Calculated properties

With DFT-PBEsol, we obtain for orthorhombic AlPtRhFe (space group Pmmm, #47) a magnetization M of 0.94 μB/atom.
Calculations on K2Sb2Al2O7 (space group P-3m1) (+3.6% shear strain between [1-100] and [0001]) with DFT-PBEsol yield a mean clamped-ion dielectric constant of 3.209 and a static refractive index n(0) averaged over directions of 1.791.
Calculations on trigonal ReW3S6Se2 (space group P3m1, #156) with PBE+D3(BJ) yield an atomic volume of 17.8 Å^3/atom.
Calculations on cubic Co (space group Fm-3m, #225) with DFT (LDA) yield a magnetization M of 1.63 μB/atom. Measurements on Co (Fm-3m) find a saturation moment per atom of 1.74 μB (fcc, saturation magnetization).
With DFT-PBEsol, we obtain for CeLaRu4 (space group F-43m) (at 16 GPa) a calculated bandgap of 0.00 eV.
Calculations on trigonal ordered In0.5Al0.5N (space group P3m1, #156) (-1% equibiaxial strain in (0001)) with PBE+D3 yield an E_strain of 2.789 meV atom⁻¹ and an average in-plane stress (σxx + σyy)/2 (tensile > 0) of -3.231 GPa.
With SevenNet-l3i5 (machine-learned potential), we obtain for monoclinic CSi2O6 (space group C2, #5) (remark: without LO-TO splitting) a highest Γ-point phonon frequency of 1149 cm⁻¹.
Calculations on tetragonal ordered In0.75Ga0.25Te (space group I422, #97) (+1% equibiaxial strain in (001)) with DFT (LDA) yield an E_strain of 0.954 meV atom⁻¹ and an average in-plane stress (σxx + σyy)/2 (tensile > 0) of 0.548 GPa.
With PET-MAD-S 1.6 (machine-learned potential), we obtain for tetragonal TiPbO3 (+1.6% (001) biaxial strain, out-of-plane dimension fixed) an E_strain of 6.142 meV atom⁻¹ and an average in-plane stress (σxx + σyy)/2 (tensile > 0) of 4.519 GPa.
With PW91, we obtain for hexagonal Au5Sr (space group P6/mmm, #191) (-0.75% uniaxial strain parallel to [0001]) a calculated bandgap of 0.00 eV.
With DFT-PBE, we obtain for InGaNAs (space group Cm) a mean N-site bond distance (CN = 4) of 2.132 Å.
Calculations on trigonal In3TlN4 (space group P3m1, #156) with SevenNet-0 (machine-learned potential) yield a compression modulus of 106 GPa.